1. CHC adsorbed on Rh(111) precovered with 4.0 CO per nm², 1.01 nm² cell: rev-vdW-DF2 nearest-neighbour C_ads–Rh_surf distance 1.93 Å, length of the C–C bond in the adsorbed state 1.38 Å, adsorbate C–H bond length 1.09 Å